Calculations on a Ga atom (bonded to 4 O at 1.78 to 1.91 Å) in amorphous Ga2O3 (undefected host, quenched structure no. 5) with HSE06 on r²SCAN geometries (remark: such values missed their lab check; a learned potential made the glass; the sign means little, as η is near 1) yield a quadrupole coupling C_Q of ⁷¹Ga of 21.3 MHz.
Calculations on a Ga atom (bonded to 4 O; 3.49 Å from the defect) at an O vacancy holding one H (charge -1; as H on metal; the missing O was bonded to 2 Ga and 2 Zn; nearest metals Ga at 1.8 Å, Zn at 2.1 Å, Zn at 2.1 Å, Ga at 2.4 Å and Ga at 3.3 Å) in amorphous oxide of Ga and Zn in the atomic ratio 2:1 with r2SCAN (remark: such values missed their lab check; a learned potential made the glass; metals trap two of the electrons; includes a lasting rearrangement of the glass) yield a quadrupole coupling C_Q of ⁷¹Ga of -18.3 MHz and a field-gradient asymmetry η of 0.50.
With r2SCAN, we obtain for a Ga atom (bonded to 4 O; 2.81 Å from the defect) at interstitial H (charge -1; as a hydroxyl; nearest metals Zn at 2.4 Å, Zn at 2.5 Å, Ga at 2.6 Å, Ga at 2.8 Å and Zn at 3.0 Å) in amorphous Ga-Zn oxide (Ga:Zn = 1:1) (remark: such values missed their lab check; a learned potential made the glass; metals trap two of the electrons; includes a lasting rearrangement of the glass) a quadrupole coupling C_Q of ⁷¹Ga of 6.3 MHz and a field-gradient asymmetry η of 0.81.
Calculations on a Ga atom (bonded to 4 O at 1.81 to 1.93 Å) in amorphous oxide of Ga and Zn in the atomic ratio 5:1 (undefected host, quenched structure no. 3) with r2SCAN (remark: such values missed their lab check; a learned potential made the glass; the sign means little, as η is near 1) yield a quadrupole coupling C_Q of ⁷¹Ga of 20.2 MHz and a field-gradient asymmetry η of 0.94.
With LAK on r²SCAN geometries, we obtain for a Ga atom (bonded to 4 O; to 5 O without the defect; 2.59 Å from the defect) at an O vacancy with one H 4.1 Å away (charge +1; as H on metal; the missing O was bonded to 3 Ga; the metals nearest to the vacant site are Ga at 2.2 Å, Ga at 2.6 Å, Ga at 2.9 Å, Ga at 3.1 Å and Ga at 3.1 Å) in amorphous oxide of In and Ga in the atomic ratio 1:5 (remark: such values missed their lab check; a learned potential made the glass) a quadrupole coupling C_Q of ⁷¹Ga of 18.4 MHz.
Calculations on a Ga atom (bonded to 4 O; to 5 O without the defect; 2.34 Å from the defect) at interstitial H (charge -1; as a hydroxyl; nearest metals Ga at 2.3 Å, Ga at 2.5 Å, Ga at 2.5 Å, Ga at 2.6 Å and Ga at 2.7 Å) in amorphous In-Ga-Zn-O (In:Ga:Zn = 1:4:1) with HSE06 on r²SCAN geometries (remark: such values missed their lab check; a learned potential made the glass; it may ionize in a larger cell; metals trap two of the electrons, and in HSE06 such forms are almost never as stable as charge +1) yield a quadrupole coupling C_Q of ⁷¹Ga of -27.2 MHz.